Computed values

amorphous ZrSiO4, one He atom
functional: r2SCAN+rVV10
remark: this method missed its lab check on average over such films; a learned potential made the glass
median permeation barrier over 5 cells (highest point on the lowest-barrier path through the glass, relative to the free gas): 0.69 eV
ZPE-corrected permeation barrier (highest point on the lowest-barrier path through the glass, relative to the free gas, median of 5 cells): 0.76 eV
median Ea for diffusion (highest transition state on the easiest route through the glass vs. the most stable site, n = 5 cells): 0.69 eV
E_diff incl. ZPE (top of easiest path through the glass vs. lowest site, median of 5 cells): 0.73 eV

a-SiN:H ([H] = 20 at.%, cell composition Si44N62H26), one Ne atom
functional: r2SCAN+rVV10
remark: not checked against measurements; the glass is a bond-switching model; in some cells the barrier is only a lower bound for its path, or the top is approximate, as no saddle converged
median permeation barrier over 5 cells (highest point on the lowest-barrier path through the glass, relative to the free gas): 1.14 eV
ZPE-corrected permeation barrier (highest point on the lowest-barrier path through the glass, relative to the free gas, median of 5 cells): 1.18 eV
median Ea for diffusion (highest transition state on the easiest route through the glass vs. the most stable site, n = 5 cells): 1.13 eV
E_diff incl. ZPE (top of easiest path through the glass vs. lowest site, median of 5 cells): 1.15 eV